CuInGeO<sub>4</sub> in Cc, monoclinic by B3LYP → theoretical width of the largest electronic gap close to E<sub>F</sub> 1.536 eV, theoretical HOMO-LUMO energy gap ΔE<sub>HL</sub> 1.536 eV
Co<sub>8</sub>Pt<sub>3</sub> in C2/m, monoclinic by PET-OMat-S (machine-learned potential) → minimum optical phonon frequency ω<sub>min</sub> at the Γ point (imaginary modes negative) 75.70 cm⁻¹